Calculated properties

According to DFT-PBEsol, the band of the O-H stretch of weakly hydrogen-bonded OH bonded to Hf (one mode per cell) at the reacting site before the step O-Hf(C5H5)(OH)2* + H2O → O-Hf(OH)3* + CpH (earlier: HfCp(NMe2)3 binds at O-H and loses NMe2 as HNMe2, then H2O replaces the grafted group's NMe2 with OH, releasing HNMe2 (twice)) on α-cristobalite SiO2(101) with 4.9 single silanols per nm² (1.6 nm² cell) (remark: such values missed their lab check in r2SCAN+rVV10) has a harm. freq. of 3515 cm^-1.

According to DFT-HSE06, a substitutional Au impurity at the Al site in sapphire (Al2O3) (charge -1, spin 1/2, about C1 symmetry, nucleus: O with 3 Al at 1.78 to 1.90 Å and 1 Au at 2.42 Å, 2.42 Å from the atom with the most spin) has a Np↑ − Np↓ in the atom's PAW sphere of -0.005 electrons.

According to B3LYP-D4/C-PCM, TS1 for hydrolysis of the Si-N bond by water in the silicon nitride cluster Si(NH2)2(OH)-NHSiH3, aqueous (1 further explicit water, in pure water, associative path; at this point: Si-O forms and 2 H transfers) has an interatomic distance r(Si-N) for the bond to the departing group of 1.739 Å, an absolute value of the imaginary frequency of 884 cm^-1, an incipient Si–O bond length of 2.067 Å and a bond angle between the attacking and departing groups of 85 deg.

According to rev-vdW-DF2, SiH4(ads) on Cl-precovered Ru(0001) with an Cl areal density of 5.9 × 10^14 cm⁻² (1.02 nm² of surface per periodic cell) (remark: a pose with a barely broken bond is lower; an adsorbed state may be short-lived; only a state on top of the layer, and a chemisorbed one may have been missed; it may split as it lands) has a Si–H bond length in the adsorbate of 1.49 Å.

At the PBEsol on HSE06 geometries level, a pair made of a substitutional Be impurity at the Ga site and a substitutional Mg impurity at the Ga site in wurtzite GaN (charge -1, spin 1/2, about C1 symmetry, nucleus: Ga with 4 N at 1.94 to 1.96 Å, 1.96 Å from the atom with the most spin) (remark: the isotropic part lacks core polarization) shows an isotropic hyperfine parameter a(⁶⁹Ga) of -65.4 MHz and a dipolar hyperfine coupling T(⁶⁹Ga) (A∥ = A_iso + 2T) of -1.71 MHz.

At the RPBE level, Ge at the Σ13 (320)[001] STGB in fcc Cu (A = 0.69 nm² per solute) (remark: the same calculation in r2SCAN missed its lab check) shows an E_seg at the most favorable segregation site, relative to a substitutional site in bulk Cu (negative if bound) of -0.22 eV.

At the DFT-r2SCAN level, an H atom (neighbours Zn at 1.53 Å (which has 2 O); nearest O at 3.10 and 3.13 Å) at an O vacancy with one H 3.0 Å away (charge -1; as H on metal; the missing O was bonded to 2 In and 1 Zn; the metals nearest to the vacant site are In at 1.4 Å, In at 2.4 Å, Zn at 2.6 Å, Ga at 3.1 Å and In at 3.7 Å) in reduced-density amorphous InGaZnO4 (ρ = 4.75 g cm⁻³) (remark: such values missed their lab check, which had only other elements; a learned potential made the glass; metals trap two of the electrons, and in HSE06 such forms are almost never as stable as charge +1) shows a ²H NMR quadrupolar coupling parameter C_Q of 0.074 MHz and a η (EFG) of 0.03.

According to DFT-r2SCAN, Mo diffusion via vacancies in IrAl (space group Pm-3m, No. 221) (occupying the Ir lattice site, associated with a missing Ir atom) (remark: a structure wasn't relaxed in its final electronic state) has a net Bader charge of the Mo atom in the transition state of -1.93 e, a transition-state molybdenum magnetic moment of 0 Bohr magnetons, a relaxation volume at the saddle point of 4.3 Å^3, a shortest Mo-Al interatomic distance at the saddle point of 2.35 Å and a shortest Mo-Ir interatomic distance at the saddle point of 2.98 Å.

At the B3LYP-D4/C-PCM level, the intermediate in the aqueous oxidation of the Si-Si bond of SiH2-SiH2 in the ring SiH2(SiH2)4 (a cluster model of amorphous silicon) by H2O2 (3 further explicit waters, etchant at 1 mol/L, multistep oxidation; at this point: adduct) shows a Si(central)–Si(leaving) bond length of 2.357 Å, a Si-O bond length (entering group) of 2.050 Å and a ∠(new bond, bond to LG) of 87 deg.

At the DFT-HSE06 level, a-In-Zn-O (In:Zn = 1:3) containing an O_i defect (at a site where it rests at charge 0 as a peroxide ion, with O bonded to Zn at 2.01 Å, Zn at 2.09 Å, In at 2.21 Å, and O bonded to Zn at 1.97 Å, In at 2.15 Å) (remark: a learned potential made the glass; not checked against measurements, and a related check on crystals missed; a single hole may be bound too weakly; one site in one model) shows a (0/-) defect level below the bottom of the conduction band of -0.07 eV, a (-/2-) defect level below the bottom of the conduction band of 0.97 eV, a (0/-) defect level above the top of the valence band of 2.21 eV and a (-/2-) defect level above the top of the valence band of 1.17 eV.

At the DFT-r2SCAN level, an O atom (bonded to 3 Ga; 3.71 Å from the defect) at an O vacancy holding one H (charge +1; as H on metal; the missing O was bonded to 3 Ga; nearest metals Ga at 1.8 Å, Ga at 2.1 Å, Ga at 2.9 Å, Ga at 3.1 Å and Ga at 3.7 Å) in amorphous Ga-Zn oxide (Ga:Zn = 5:1) (remark: such values missed their lab check; a learned potential made the glass; includes a lasting rearrangement of the glass) shows a ¹⁷O NMR quadrupolar coupling parameter C_Q of 6.40 MHz and a η (EFG) of 0.36.

According to RPBE + harmonic transition-state theory on rescaled r2SCAN geometries and vibrations, diffusion of interstitial Cl in NbN (space group P-6m2, No. 187) (kick-out configuration with Cl in place of N at the energy minimum, transport along the fastest axis [001], HCl/H2 atmosphere with 1 bar of each gas, hypothetical dilute solution with no compound forming) (remark: not checked against measurements; the small cell strains the interstitial, raising its energy; the small cell strains the saddle, raising its energy; a lower path may have been missed; reaching this path from the most stable site may cost more) has a log10 permeability in atoms/(m·s) at 100 °C of -148.7, a log10 permeability in atoms/(m·s) at 400 °C of -74.8 and a log10 permeability in atoms/(m·s) at 800 °C of -40.4.

According to PBEsol ΔSCF on r2SCAN+rVV10 geometries, a C atom (in C2H6Al; bonded to 3 H and Al; C-Al 1.95 Å) of the adsorbed product of the step AlMe3 → AlMe2* + Me* on bare rutile TiO2(110) (coverage 0.87 per nm²) (remark: its lab check passed, but had no case like this; the product may have lower forms) has a C 1s core-level binding energy (CLBE, from the surface's pre-adsorption vacuum level, aligned to one measured peak) of 288.50 eV.

According to DFT-r2SCAN, an O atom (bonded to 1 In and 3 Zn; to 1 In and 4 Zn without the defect; 2.90 Å from the defect) at interstitial H (charge -1; as H on metal; nearest metals Zn at 1.6 Å, Zn at 1.7 Å, Zn at 2.9 Å, Zn at 3.2 Å and Zn at 3.2 Å) in amorphous ternary oxide containing indium and zinc in a mole ratio of 1 to 5 (remark: not checked against measurements; a learned potential made the glass; usually not the lowest form at this charge; includes a lasting rearrangement of the glass; without the cell's charged background, about 0.2 eV higher per unit of positive charge; with the core hole its sign may differ) has an O 1s binding energy shift in the initial-state approximation, relative to the O mean in the pristine film of -0.07 eV and an O 1s BE shift (initial state only, same atom, defective minus pristine) of -0.39 eV.

At the DFT-r2SCAN level, a pair made of a Te vacancy and a H interstitial defect in zincblende ZnTe (charge +1, C2v symmetry, atom: the defect's H, with 2 Zn as neighbours) shows a Zn-H-Zn angle of 145 deg.

According to HSE06 on r2SCAN+rVV10 geometries, Ca/Hf co-doped rocksalt Al0.67Sc0.33N with 4.17% Ca and 4.17% Hf on the cation sites (unstressed, disorder represented by a single Al28Sc16Hf2Ca2N48 quasirandom cell) (remark: the same calculation in r2SCAN+rVV10 missed its lab check) has an energy above the wurtzite phase of 99.9 meV per formula unit.

According to r2SCAN + one-dimensional multiphonon theory with HSE06 coupling, a pair made of a substitutional Ge atom and a C interstitial defect in Si-I (overall spin moment 0 μB when the defect charge is 0, 1 μB when it is -1) (remark: near or past the s-wave limit, so it only shows fast capture; such values missed their lab check badly, and real capture can be far faster) has an electron-capture cross section of the 0 charge state at room temperature, direct multiphonon process of 2.8e-13 cm².

At the TASK level, a missing oxygen atom with 2 added hydrogen atoms near the interface of o-Hf0.5Zr0.5O2(100) on a-Al2O3 (at a depth of 0.7 Å in amorphous Al2O3 from interface 1) (remark: one site in one model; the passivant doesn't stay bonded at the defect; the same calculation in HSE06 missed its lab check) shows an ε(+4/+2) above the valence band of orthorhombic-phase Hf0.5Zr0.5O2 of 1.97 eV.

At the DFT-r2SCAN level, an O atom (bonded to 3 In; 2.64 Å from the defect) at an O vacancy holding one H (charge -1; as H on metal; the missing O was bonded to 3 In; nearest metals In at 1.7 Å, In at 1.9 Å, In at 2.2 Å, In at 3.3 Å and In at 3.7 Å) in glassy In2O3 (remark: such values missed their lab check; a learned potential made the glass; the structure isn't a minimum in HSE06; it may ionize in a larger cell; metals trap two of the electrons, and in HSE06 such forms are almost never as stable as charge +1) shows a ¹⁷O NMR quadrupolar coupling parameter C_Q of 4.34 MHz and a η (EFG) of 0.76.

At the r2SCAN+rVV10//rev-vdW-DF2 level, the reaction 2 WOCl4(g) + 3 SiH4(g) → W(s) + WO2Cl2(g) + 3 SiCl2(g) + 6 H2(g) (remark: this method missed its lab check, putting depositions too far uphill) shows a reaction energy from total electronic energies of 2.12 eV, a reaction free energy at 200 °C with each gas at 1 bar of -1.43 eV, a reaction free energy at 300 °C with each gas at 1 bar of -2.10 eV and a reaction free energy at 400 °C with each gas at 1 bar of -2.77 eV.

According to PBEsol ΔSCF on r2SCAN+rVV10 geometries, a C atom (bonded to 3 H and C; C-C 1.51 Å; one of 3 alike) of intact adsorbed Si(OEt)4 on HfO2(-111) (monoclinic, fluorinated, F coverage 18.3 nm⁻²) (adsorbed at a surface density of 0.76 × 10¹⁴ per cm²) (remark: not checked against measurements; the surface is metastable, as it has a lower form; a bond of the surface opens) has a C 1s XPS binding-energy shift relative to C bonded to 3 H and C in gaseous TEOS of 1.44 eV.

According to dielectric-dependent r2SCAN hybrid on r2SCAN geometries, the In vacancy at the P-core 30° Shockley partial in InP (space group F-43m, No. 216) (Burgers vector 1/6⟨112⟩, line along ⟨110⟩, glide plane (111), core structure: glide set, with its core atoms paired along the line, one defect per 16.7 Å of line) (remark: the same calculation in r2SCAN missed its lab check in Si; includes the potential of a charged line, which depends on the cell; a neighbour fills the vacancy at the core or in the bulk) has a binding energy to the dislocation in charge state +1 (positive = attractive) of 0.99 eV.

At the rev-vdW-DF2//r2SCAN+rVV10 level, the etch reaction PdCl2(s) + 2 THF(g) → PdCl2(THF)2(g) of PdCl2(s) (space group Pnnm) (remark: only r2SCAN+rVV10 has a lab check's verdict) shows an overall reaction energy per atom removed of 0.39 eV.

According to LAK on r2SCAN geometries, a Ga atom (bonded to 4 O and 1 H; to 5 O without the defect; 1.72 Å from the defect) at an O vacancy with one H 3.6 Å away (charge -1; as H on metal; the missing O was bonded to 1 In and 2 Ga; the metals nearest to the vacant site are In at 1.5 Å, Ga at 1.7 Å, In at 2.5 Å, Ga at 3.0 Å and Ga at 3.3 Å) in amorphous ternary oxide containing indium and gallium in a mole ratio of 1 to 2 (remark: such values missed their lab check; a learned potential made the glass; metals trap two of the electrons, and in HSE06 such forms are almost never as stable as charge +1) has a ⁷¹Ga quadrupolar coupling constant C_Q of 13.3 MHz.

At the ωB97M-V//ωB97X-D3(BJ) level, the gas-phase dissociative ionization e⁻ + RhCp(CO)(NCMe) → RhCp(NCMe)⁺ (rearranged) + CO + 2 e⁻ (NCMe: acetonitrile) (remark: not checked against measurements; far from the other functionals) shows a thermodynamic threshold (T = 0 K) of 7.52 eV.

According to DFT-HSE06, polar orthorhombic (Pca21) Hf0.5Zr0.5O2 with Gd on 6.25% of the cation sites, Si on 3.12% of the cation sites and compensating vacancies on 1.56% of the O sites (stress-free, one quasi-random Zr15Hf14Gd2SiO63 cell, single domain, axis 1 the long one and 3 along the polarization as counted from fluorite) (remark: not checked against measurements) has a C11 of 314 GPa, a C22 of 372 GPa, a C33 of 382 GPa, a C23 of 123 GPa, a C13 of 102 GPa and a C12 of 119 GPa.

At the DFT-HSE06 level, an O vacancy near the interface of orthorhombic HfO2(100) on amorphous SiO2 (1.8 Å into the orthorhombic HfO2 from interface 1, at a site bonded to 3 Hf) (remark: one site in one model; shallow levels aren't counted; the defect moves or rebonds away from this site) shows a favored charge state at EF = EV of orthorhombic HfO2 of 2 e and a stable charge state (EF at CBM of orthorhombic HfO2) of -2 e.

According to ωB97X-D3(BJ), the gas-phase oxidative addition Cu(acac) + CH4 → CuH(acac)(CH3) (acac: acetylacetonate) (remark: a species has a lower, rearranged form; a species is a high-lying triplet, not what would really form) has a Hirshfeld charge on Cu in the product of 0.50 e.

According to ωB97M-V/SMD//B3LYP-D4, the third transition state in the aqueous cleavage of the Ge-O bond of Ge(OH)3-OSiH3 (a cluster model of SiGe's oxide) by acid hydrolysis with H3O⁺ (2 further explicit waters, etchant at 1 mol/L, associative path; at this point: Ge-O breaks and H transfer) has a Wiberg bond order (WBO) of the germanium–oxygen bond to the leaving group of 0.22, a net atomic charge of the germanium centre from intrinsic atomic orbitals of 1.76 e and an IAO atomic charge on the departing O atom of -0.83 e.

According to r2SCAN+rVV10, a Pt interstitial defect in BiSbTe3 (space group P2/m, No. 10) (ordered alloy) has a closest platinum–antimony distance, charge state 0 of 2.55 Å.

According to PBE0-D3(BJ) on r2SCAN+rVV10 geometries, one Kr atom in Nb2O5 with an amorphous structure (guest in the most stable position of one cell, its centre 2.72 Å from the nearest atom of the empty glass, nearest guest–host pair Kr–O at 2.92 Å) (remark: not checked against measurements; a learned potential made the glass) has an incorporation energy E_inc (free-gas reference, negative means bound) of 0.32 eV.

At the DFT-r2SCAN level, monoclinic (P21/c) HfO2 with Al on 9.38% of the cation sites and P on 9.38% of the cation sites (stress-free, one quasi-random Hf26Al3P3O64 cell) (remark: not checked against measurements) shows a theoretical band gap (counting any defect levels) of 4.46 eV.